Calculated properties

## B1 magnesium monoxide, Li replacing Mg adjacent to Na replacing Mg, minimum-energy configuration at every charge state
HSEsol results
remark: not checked against measurements
(0/-) acceptor level above the valence band: 0.54 eV
shift per unit pressure of the (0/-1) defect level measured from the valence band edge, ET − EV: 0 meV/GPa
pressure coefficient of EC − ε(0/-1): 64 meV/GPa

## TiO2(110) (rutile, chlorinated, terminal Cl: 2.6 nm⁻², bridging Cl: 2.6 nm⁻²), etch step *TiCl2 + HF(g) → *TiCl2-F + H (on 1 O), where F is shared with Ti (HF splitting its H-F bond), site with one Ti having initial d(Ti–O) = 1.83, 1.84, 1.96, 2.01 Å and d(Ti–Cl) = 2.47, 2.50 Å, cell area 1.15 nm²
rev-vdW-DF2//r2SCAN+rVV10 results
remark: not checked against measurements; a higher saddle may lie on the way; includes the strain of a crowded layer; sensitive to the slab's thickness; the saddle covers only a later part of the step
activation energy from the adsorbed state: 1.18 eV
saddle-point energy relative to the separated reactants: 0.38 eV

## gaseous La(NCO)3⁻, doublet, anion of: tris(isocyanato)lanthanum
ωB97X-D3(BJ) results
zero-point energy: 1.022 eV

## amorphous indium zinc oxide with an atomic In:Zn ratio of 1:2, In atom (with a share of the trapped electrons; neighbours O at 2.08, 2.14 and 2.24 Å; nearest metal Zn at 2.46 Å; 3.08 Å from the defect) at an O vacancy holding one H (charge -1; as H on metal; the missing O was bonded to 3 Zn; nearest metals Zn at 1.7 Å, Zn at 1.7 Å, Zn at 2.8 Å, Zn at 3.1 Å and In at 3.1 Å)
r2SCAN ΔSCF results
remark: not checked against measurements; a learned potential made the glass; it may ionize in a larger cell; metals trap two of the electrons, and in HSE06 such forms are almost never as stable as charge +1; includes a lasting rearrangement of the glass; without the cell's charged background, about 0.2 eV higher per unit of positive charge
In 3d binding energy relative to the average for indium in the defect-free film: -0.65 eV

## quartz-type germanium oxide, Mg replacing Ge, charge -1, spin 1/2, about C2 symmetry, nucleus: Mg with 4 O at 1.87 to 1.97 Å, part of the defect, 1.96 Å from the atom with the most spin
DD-PBE0 on HSE06 geometries results
remark: the isotropic part lacks core polarization
²⁵Mg isotropic hyperfine coupling constant: 4.57 MHz
b(²⁵Mg) = (A∥ − a)/2: 0.11 MHz

## the gas-phase dissociative electron attachment e⁻ + NbO(OH)(OiPr)2 → NbO(OH)(OiPr) + OiPr⁻
ωB97M-V//ωB97X-D3(BJ) results
remark: not checked against measurements
thermochemical reaction threshold ΔE(0 K): 2.96 eV

## gaseous Co(SiCl3)(CO)3, name: tricarbonyl(trichlorosilyl)cobalt
binary-encounter-Bethe (BEB) theory on G0W0 levels//ωB97X-D3(BJ) results
remark: not checked against measurements
σ_ion (total, electron impact, 10 eV): 0.231 Å²
σ_ion (total, electron impact, 12 eV): 0.809 Å²
σ_ion (total, electron impact, 15 eV): 2.84 Å²
σ_ion (total, electron impact, 20 eV): 7.75 Å²
σ_ion (total, electron impact, 30 eV): 15.6 Å²
σ_ion (total, electron impact, 50 eV): 22.6 Å²

## indium monophosphide (InP) (F-43m), N_P substitutional defect at a 90° Shockley partial with P core, Burgers vector 1/6⟨112⟩, line along ⟨110⟩, glide plane (111), core structure: glide set, with the double-period reconstruction, one defect per 16.7 Å of line
HSE06 on r2SCAN geometries results
remark: the same calculation in r2SCAN missed its lab check in Si
dislocation binding energy of the defect with charge 0, positive if attractive: 0.72 eV

## Ru2Al3 (I4/mmm), vacancy-mediated Na diffusion, substitutional on the Ru site, paired with V_Ru
r²SCAN results
remark: not checked against measurements
solute–vacancy binding enthalpy at 0 K (positive when the pair is bound): 0.82 eV

## entrance complex for the Hf(CH3O)3(HCHO) + OH abstraction channel of the gas-phase O + Hf(CH3O)4 reaction, spin multiplicity 3
ωB97M-V//ωB97X-D3(BJ) results
remark: not checked against measurements
ΔH_298 with respect to the isolated reactants: -38.6 kJ mol⁻¹

## amorphous In-Zn oxide (In:Zn = 1:1), In atom (bonded to 6 O; 3.70 Å from the defect) at an O vacancy holding two H (charge 0; as two H on metals; the missing O was bonded to 2 In and 2 Zn; nearest metals Zn at 2.0 Å, In at 2.1 Å, Zn at 2.5 Å, In at 2.7 Å and In at 3.4 Å)
r²SCAN results
remark: such values missed their lab check, which had only other elements; a learned potential made the glass; the structure isn't a minimum in HSE06
C_Q(¹¹⁵In): 159 MHz
EFG asymmetry parameter η: 0.38

## Pt(111) (clean surface), ordered monolayer of the alcohol C10H5F17O (R-OH → RO* + ½ H2, R = 1H,1H,2H,2H-perfluorodecyl)
rev-vdW-DF2 results
remark: this kind of calculation missed its lab check
molecular areal density of lowest energy per molecule (candidates 2.5, 3 and 3.75): 2.50 molecules/nm²